Calculated properties

[HSE06 hybrid DFT] In2TeSe, sheet (remark: doubtful): electron affinity = 4.13 eV
[PBEsol+D3(BJ)] GaTe, sheet, +1% uniaxial strain in its plane, at right angles to a shortest lattice vector: electron affinity = 3.62 eV
[DFT (PBEsol)] S₄SnZr, freestanding sheet, biaxial in-plane strain ε = -0.5%: electron affinity = 6.43 eV
[PBE+D3] indium(II) sulfide, freestanding sheet: electron affinity = 4.42 eV
[DFT (PBEsol)] CdI₄Zn, freestanding sheet: electron affinity = 3.96 eV
[PBE+SOC] GaSSbTe₂, freestanding sheet (remark: doubtful): electron affinity = 5.24 eV
[PBE0@PBE] Br₂NbSSe, freestanding sheet: electron affinity = 2.88 eV
[DFT (PBEsol)] diphosphorus triselenide, freestanding sheet, +2% in-plane uniaxial strain perpendicular to the shortest lattice vector, other dimensions fixed: electron affinity = 3.67 eV